When AgBiO3 (R-3) is calculated with r2SCAN+rVV10, the elastic shear modulus is 15 GPa and the Young's modulus is 42 GPa.
We ran r2SCAN+rVV10 on PbS (Pnma) and found that its heat of formation is -0.66 eV per atom. As measured, PbS (Fm-3m) has a formation enthalpy of -100.4 kJ/mol (298 K).
We ran r2SCAN+rVV10 on TlSrSe2 (R-3m) (no spin) and found that its mass density is 6.36 g/cm3, its crystal binding energy relative to isolated atoms is 3.65 eV per atom and its DOS at the Fermi level is 1.122 per eV per atom.
We ran r2SCAN+D4 on LiNbBr6 (R-3) and found that its decomposition energy ΔEd (compound minus competing phases) is 37 meV/atom.
When CsMnFeF6 (Imma) is calculated with a test of r2SCAN+U's magnetic order (no splitting calculated), the average altermagnetic spin splitting (HSE06) is 0.000 eV.
We ran G0W0@r2SCAN on K2NaGaAs2 (Ibam) (start: r²SCAN) and found that its smallest direct quasiparticle gap from G0W0 on top of r2SCAN is 1.93 eV and its difference between the direct and fundamental band gaps (G0W0 from r2SCAN) is 0.00 eV.
We ran GGA-PBE on Ac2Pt2Pb (P4/mbm) and found that its total magnetic moment per atom is 0.00 μB/atom.
When K2CaSnO4 (P2/m) is calculated with G0W0@r2SCAN, the calculated Eg,dir − Eg (G0W0, no excitonic effects) is 0.00 eV.
We ran GGA-PBE on Tm4Nb2O11 (P1) and found that its mass density is 8.06 g/cm3.
When FeTlAs (P4/mmm) is calculated with r²SCAN, the heat of formation is -0.04 eV per atom.
We ran r2SCANh on Al2Se3 (Cc) and found that its heat of formation is -1.04 eV per atom. As measured, it has a formation enthalpy of -566.9 kJ/mol, or -1.175 eV/atom (monoclinic, 298.15 K).
When MnSiO4 (C2/m) is calculated with r2SCAN+U, the elastic shear modulus is 73 GPa and the Young's modulus is 191 GPa.
We ran r²SCAN on Ta2FeB7 (R-3m) and found that its volume is 8.5 Å³/atom.
We ran DD-RSH-CAM with spin-orbit coupling on NaAgI2 (Cmmm) and found that its calculated energy gap is 3.30 eV.
We ran r²SCAN on Cu2MnGeS4 (Pmn21) and found that its mass density is 4.18 g/cm3, its decomposition energy ΔEd (compound minus competing phases) is 0 meV/atom and its crystal binding energy relative to isolated atoms is 3.93 eV per atom. In experiments on it, the density is 4.087 g/cm³ (orthorhombic, X-ray density).
We ran r2SCAN+U on AgNiF3 (R-3c) and found that its heat of formation is -1.86 eV per atom.
We ran r²SCAN on hexagonal GeO2 and found that its calculated min. direct gap is 4.27 eV. Experiment gives it a band gap of 6.6 eV (hexagonal, quartz type).
We ran r2SCAN+rVV10 on Li2Mn2OSe2 (I4/mmm) and found that its heat of formation is -1.36 eV per atom.
When Bi2O2(SeO3) (Cmc2_1) is calculated with HSE, the calculated energy gap is 4.03 eV.
We ran r2SCAN+rVV10 on IrTeBr (P3m1) and found that its total magnetic moment per atom is 0.00 μB/atom.
When Dy2VO5 (P2_1/c) is calculated with r2SCAN+U, the heat of formation is -3.46 eV per atom.
We ran r²SCAN on RbKVO3 (Cmcm) and found that its mass density is 3.61 g/cm3 and its crystal binding energy relative to isolated atoms is 4.75 eV per atom.
We ran PBE0 on LiEuF3 (Pm-3m) and found that its bandgap calculated with the PBE0 hybrid functional is 4.28 eV.
When Fe2ReO6 (P4_2/mnm) (element: Fe) is calculated with PBEsol+U+V (U and V by linear response), the largest atomic magnetic moment from PBEsol+U+V is 3.87 μ_B.